DFT results

zinc-blende ZnS(110) with 2/3 ML molecular H2S and 1/3 ML dissociated H2S (SH + H), ML counted per top Zn, reaction S-H* + SiMe3(NMe2) → S-SiMe3* + HNMe2 (first ligand exchange), periodic surface cell, 1.22 nm²; rev-vdW-DF2//r2SCAN+rVV10 (remark: not checked against measurements; a more strongly bound state lies off this path; the reference surface relaxed to a lower form); energy of adsorption before reaction, with negative values for bound states -0.42 eV
β-gallium oxide (C2/m), beryllium on the gallium site (Be_{Ga}), charge 0, spin 1/2, on the Ga site with 4 O at a mean 1.84 Å, about Cs symmetry, nucleus: Ga with 4 O at 1.83 to 1.88 Å, 4.38 Å from the atom with the most spin; DD-PBE0 on HSE06 geometries (remark: the isotropic part lacks core polarization); gallium-69 contact hyperfine constant -2.50 MHz; ⁶⁹Ga anisotropic hyperfine parameter b (A∥ = a + 2b) 0.20 MHz
ruthenium aluminide (RuAl) (Pm-3m), potassium diffusion by exchange with a vacancy, occupying the Al lattice site, associated with a missing Al atom; PBEsol on r2SCAN geometries (remark: not checked against measurements; a structure wasn't relaxed in its final electronic state; the vacancy wasn't relaxed in its final electronic state; in the lowest pair an atom of Ru has filled the Al vacancy and left its own site empty); binding energy of the solute–vacancy pair (positive values mean binding) 1.48 eV
amorphous Ga-Zn oxide (Ga:Zn = 2:1), O atom (bonded to 2 Ga and 2 Zn; 3.11 Å from the defect) at interstitial H (charge +1; as a hydroxyl; nearest metals Ga at 2.3 Å, Zn at 2.4 Å, Ga at 2.5 Å, Ga at 2.5 Å and Zn at 2.6 Å); DFT (r2SCAN) (remark: such values missed their lab check; a learned potential made the glass); C_Q (e²qQ/h) of ¹⁷O 2.07 MHz; EFG tensor asymmetry 0.50
near-interface N vacancy complexed with 2 F atoms at Al2O3/Al0.25Ga0.75N(0001), 1.5 Å deep in Al0.25Ga0.75N, interface 1, Ga-face (0001) Al0.25Ga0.75N/Al2O3; hybrid DFT (HSE06) (remark: one site in one model); total spin moment in charge state 0 1 Bohr magnetons; Hirshfeld spin on the main spin-bearing atom, Ga, q = 0 0.41 Bohr magnetons
HfZrO4 (Pc), Y on Zr's site next to a vacancy of O, on the O site with 1 Hf + 2 Zr neighbours at a mean 2.11 Å, net spin 1 μB at charge -2 and 0 μB at charge -3; hybrid DFT (HSE06) (remark: one charge is never the lowest (negative U); the pair isn't bound at some charges; such values missed their lab check); relaxation energy in charge state -2, from the equilibrium geometry of charge state -3 0.91 eV; Huang–Rhys factor in charge state -2, starting from the geometry of charge state -3 36; effective vibrational energy ħΩ of the charge -2 state along the -2/-3 configuration coordinate 19 meV; relaxation energy in charge state -3, from the equilibrium geometry of charge state -2 0.76 eV; Huang–Rhys factor in charge state -3, starting from the geometry of charge state -2 27; effective vibrational energy ħΩ of the charge -3 state along the -2/-3 configuration coordinate 20 meV
gallium nitride (GaN), rhenium on the gallium site (Re_{Ga}), charge +1, spin 1/2, about Cs symmetry, nucleus: Ga with 4 N at 1.92 to 2.00 Å, 3.1 Å from the atom with the most spin, mean of 4 alike; r2SCAN on HSE06 geometries (remark: the isotropic part lacks core polarization; in a test radical the isotropic part was over 25% off the all-electron value); gallium-69 contact hyperfine constant 99.7 MHz; ⁶⁹Ga anisotropic hyperfine parameter b (A∥ = a + 2b) 5.75 MHz
the reaction AlH(CH3)2* → AlH(CH3)* + CH3* on Al/Ni-terminated NiAl(110) precovered with 22.4 Ni per nm², 0.94 nm² cell; harmonic transition-state theory on optB88-vdW//rev-vdW-DF2 (remark: the same calculation in rev-vdW-DF2 missed its lab check on clean surfaces' barriers; the surface itself rearranges); log₁₀ of the surface reaction probability per collision from the gas phase at 300 °C 0.0
zinc selenide (ZnSe), germanium on the selenium site (Ge_{Se}); DFT (r2SCAN) (remark: the spin is unsure); no. of unpaired electrons for defect charge +4 0.0
ordered AlSb0.5As0.5 (P-4m2), interstitial silver (Ag_{i}), ordered alloy; DD-RSH-CAM; nearest-neighbour Ag–Al distance, charge state +1 2.72 Å
HfO2 (Pca21), F on O's site next to Ti on Hf's site, charge 0, spin 1/2, on the O site with 3 Hf at a mean 2.10 Å, about C1 symmetry, nucleus: O with 1 Ti at 2.09 Å and 3 Hf at 2.11 to 2.22 Å, 2.09 Å from the atom with the most spin; hybrid DFT (HSE06) (remark: the electron may be partly the host's own); isotropic hyperfine interaction with the oxygen-17 nucleus 1.71 MHz; axial component of the ¹⁷O hyperfine tensor, (A∥ − A_iso)/2 -2.92 MHz; CQ(¹⁷O) -0.80 MHz; asymmetry parameter of the electric-field-gradient (EFG) tensor 0.61; Voronoi spin population of the atom 0.019 electrons; p-orbital spin population in the atom's PAW sphere 0.004 electrons
free-standing SnO2 in the rutile structure (P42/mnm, (101) slab, thickness = 3 cation layers), pristine surface; r2SCAN+rVV10 (remark: not checked against measurements); mean d(M–O_2c) at the surface 1.99 Å; average Bader charge of 2-fold coordinated surface O -1.20 e; mean d(M–O_3c) at the surface 2.13 Å; average Bader charge of 3-fold coordinated surface O -1.26 e
one Si atom on free-standing graphene with a single C vacancy whose 3 rim atoms are replaced by N; rev-vdW-DF2 on r2SCAN+rVV10 geometries (remark: r2SCAN+rVV10 missed the one such barrier measured; only between two bound sites, not for getting free; leaving the opening costs more; partly strain, at r2SCAN+rVV10's lattice constant); penetration barrier through the sheet from the landing site 3.50 eV
the reaction Ru(CH2CHCHCH2)(PhEt)* → Ru(CH2CHCHCH2)* + PhEt* on Ru(0001) precovered with 0.6 PhEt per nm², 1.59 nm² cell, PhEt: ethylbenzene; r2SCAN+rVV10//rev-vdW-DF2 (remark: the same calculation in rev-vdW-DF2 missed its lab check on clean surfaces' barriers; a bond is so stretched that an adsorbate may be little more than its pieces; the top lies below the separated reactants or products); barrier height from the adsorbed reactant to the transition state -0.08 eV
a-InGaZnO (In:Ga:Zn = 1:4:1), O atom (bonded to 3 Ga and 1 Zn at 1.87 to 2.12 Å), pristine, quenched model 5; LAK on r2SCAN geometries (remark: such values missed their lab check; a learned potential made the glass); C_Q (e²qQ/h) of ¹⁷O -2.96 MHz
indium arsenide (InAs) (F-43m), held under 8 GPa hydrostatic compression; RPBE; lattice parameter a 5.984 Å; vs experiment: InAs (zincblende, F-43m) at ambient pressure: a = 6.04 Å (293 K)
atomic N adsorbed on fluorinated bixbyite Y2O3(111), with 9.3 F per nm², 0.52/nm² coverage; HSE06-D3//r2SCAN+rVV10 (remark: not checked against measurements; one of several forms of this termination; a bond of the surface opens); energy of adsorption, negative when adsorption is favorable -1.60 eV; binding energy relative to ½ N2 (negative = more stable than ½ N2) 3.31 eV
amorphous gallium-zinc oxide (1:1 Ga:Zn), Ga atom (bonded to 4 O; 3.46 Å from the defect) at interstitial H (charge +1; as a hydroxyl; nearest metals Ga at 2.3 Å, Zn at 2.4 Å, Zn at 2.5 Å, Ga at 2.7 Å and Ga at 2.8 Å); HSE06 on r2SCAN geometries (remark: such values missed their lab check; a learned potential made the glass); quadrupole interaction constant C_Q of the ⁷¹Ga nucleus 37.4 MHz
single O atom on a freestanding 1H-MoS2 monolayer with one S vacancy in the top surface, site reached from the underside; r2SCAN+rVV10; z coordinate above the sheet's mid-plane -2.94 Å; q_Bader(O) -1.18 e; magnetic moment in the PAW sphere of O 0.00 Bohr magnetons; shortest distance between the guest O and the S atoms of the sheet 1.47 Å; maximum displacement d_max of any atom in the sheet 0.16 Å; total magnetic moment μ_tot (spin contribution) 0.00 Bohr magnetons
amorphous indium-zinc oxide (1:1 In:Zn), Zn atom (neighbours O at 2.06, 2.07, 2.09 and 2.29 Å; H at 1.74 Å; nearest metal Zn at 2.78 Å; 1.74 Å from the defect) at an O vacancy with one H 2.3 Å away (charge -1; as H on metal; the missing O was bonded to 1 In and 3 Zn; the metals nearest to the vacant site are In at 1.9 Å, Zn at 2.0 Å, Zn at 2.2 Å, Zn at 2.2 Å and In at 3.0 Å); DFT (r2SCAN) (remark: not checked against measurements; a learned potential made the glass; it may ionize in a larger cell; metals trap two of the electrons, and in HSE06 such forms are almost never as stable as charge +1; without the cell's charged background, about 0.2 eV higher per unit of positive charge; with the core hole its sign may differ); ΔEB(Zn 1s, initial state) with respect to the pristine-film Zn average 0.23 eV; initial-state contribution to the Zn 1s binding energy shift, referenced to the same atom with no defect present -0.22 eV
amorphous In-Ga oxide (In:Ga = 1:2), In atom (bonded to 5 O at 2.02 to 2.22 Å), defect-free, quenched sample 3; r2SCAN with semicore states (remark: such values missed their lab check, which had only other elements; a learned potential made the glass); QCC C_Q for In-115 361 MHz
anatase TiO2 with 2 In for Ti and 1 W for Ti in 16 formula units, lowest arrangement found, stress-free; DFT-PBEsol (remark: the same calculation in r2SCAN+rVV10 missed its lab check; the rutile cell can't hold a distortion that may lower it; these methods wrongly put other TiO2 phases below rutile); energy difference ΔE relative to the rutile structure -26.4 meV per formula unit
a regular Si-O bond near the interface of SiO2 on the polar faces of Al0.25Ga0.75N, 1.4 Å into the amorphous SiO2 from interface 2, the N face, (000-1), of Al0.25Ga0.75N against SiO2, total charge 0, reaction: Si-O + H2 → Si-H + H-O; r2SCAN + transition-state theory with a kT/h prefactor (remark: one path at one site in one model; the bonds that change differ from those named; the reactants have a lower arrangement; not checked against measurements); log10 of the forward rate constant (s⁻¹) from the ZPE-corrected barrier at 125 °C -25.5; log10 of the forward rate constant (s⁻¹) from the ZPE-corrected barrier at 400 °C -9.6
heavily doped GaP (F-43m) with 3.12% substitution of P by Si ([Si] = 7.7×10²⁰ cm⁻³), neutral dopants on a regular lattice, r2SCAN cell of the dopant-free crystal, SOC off; LAK on r2SCAN geometries (remark: the same calculation in HSE06 missed its lab check); plasma effective mass of holes (undoped host, rigid bands, same carrier density) 0.486 m0; unscreened plasma energy Ep for an equal density of holes in the frozen band structure of the undoped crystal 1.48 eV
amorphous indium-zinc oxide (2:1 In:Zn), In atom (with a share of the trapped electrons; neighbours O at 2.14, 2.16, 2.21 and 2.26 Å; nearest metal In at 3.22 Å; 2.03 Å from the defect) at an O vacancy with one H 4.4 Å away (charge -1; as H on metal; the missing O was bonded to 2 In and 2 Zn; the metals nearest to the vacant site are In at 1.8 Å, In at 2.0 Å, Zn at 2.2 Å, Zn at 3.2 Å and In at 3.5 Å); HSE06 on r2SCAN geometries (remark: such values missed their lab check, which had only other elements; a learned potential made the glass; the structure isn't a minimum in HSE06; it may ionize in a larger cell; metals trap two of the electrons, and in HSE06 such forms are almost never as stable as charge +1); QCC C_Q for In-115 216 MHz; EFG tensor asymmetry 0.79
clean rutile TiO2(110) slab, ordered monolayer of the amine C18H39N (R-NH2 → RNH2*, R = octadecyl); BEEF-vdW on rev-vdW-DF2 geometries (remark: this kind of calculation missed its lab check; sensitive to the slab's thickness; at one density or more, not every molecule is bonded to the surface); energetically most favorable coverage on a per-molecule basis (out of 2.61, 3.49 and 5.23) 2.61 molecules/nm²
Cu-Al compound Cu2Al3 (P-3m1), atomic site-swapping disorder, long-range order parameter S = 0.00, with 1 fully ordered and 0 fully disordered; LDA on PBEsol geometries (remark: the lattice partly rebuilt itself on relaxing; a cell changed shape, which a film might not allow; not fully relaxed); DOS at EF 0.31 states/(eV atom); per-atom energy increase over the pristine crystal 0.128 eV atom⁻¹
gallium at the coincidence-lattice interface of copper (111) with the (0001) face of β-phase Si3N4, substitutional at the Cu site under greatest compression, 0.50 nm² per solute, 9:1 supercell matching, rotation 0°, in-plane strain in Si3N4 of -0.3% and -0.3%; DFT (r2SCAN) (remark: not checked against measurements; an idealized interface, with no sites tried inside the Si3N4); energy of the segregated solute minus that of the solute on a substitutional site in bulk Cu 0.03 eV
reaction Rh(CH2CHCH2)(CO)2* → Rh(CO)2* + CH2CHCH2* on Si-terminated MnP-type RhSi(011) (axes b < a < c) precovered with 3.8 CH2CHCH2 per nm², cell cross-section 1.58 nm^2; harmonic transition-state theory on RPBE//rev-vdW-DF2 (remark: the layer has a lower arrangement that the search missed; the saddle has no imaginary mode on a rigid slab; the surface itself rearranges; may be too fast, as any rise to the separated fragments isn't counted; the reactant is unbound in this method, so this means little); log10 of the forward rate coefficient in s⁻¹ at 200 °C 13.0; log10 of the forward rate coefficient in s⁻¹ at 300 °C 13.1; log10 of the forward rate coefficient in s⁻¹ at 400 °C 13.1
cluster of 4 Bi atoms on Si(111) with each top Si atom bonded to one CH3, most favorable lying-down configuration; r2SCAN+rVV10; shortest Bi-Bi distance in the cluster 2.93 Å; nearest-neighbor distance to a surface H atom 3.28 Å; Σq_Bader over the cluster atoms 0.07 e; cluster net spin magnetic moment from Hirshfeld analysis 0.0 Bohr magnetons; E_adh, frozen free-cluster reference (positive = bound) 0.51 eV
the reaction Al(C2H5)3* + ZrCpCl3* → Al(C2H5)3Cl* + ZrCpCl2* on Al-terminated D023-ZrAl3(110); harmonic transition-state theory on optB88-vdW//rev-vdW-DF2 (remark: the same calculation in rev-vdW-DF2 missed its lab check on barriers); base-10 logarithm of the per-site forward rate constant in s⁻¹ at 200 °C and unit coverages 6.1; base-10 logarithm of the per-site forward rate constant in s⁻¹ at 300 °C and unit coverages 7.3; base-10 logarithm of the per-site forward rate constant in s⁻¹ at 400 °C and unit coverages 8.2; log10 of the backward rate constant in site⁻¹ s⁻¹ at 300 °C and unit coverages 4.8
a-InGaZnO (In:Ga:Zn = 3:2:1), O atom (bonded to 1 In, 1 Ga and 1 Zn at 1.79 to 2.06 Å), pristine, quenched model 7; LAK on r2SCAN geometries (remark: such values missed their lab check; a learned potential made the glass); C_Q (e²qQ/h) of ¹⁷O 4.57 MHz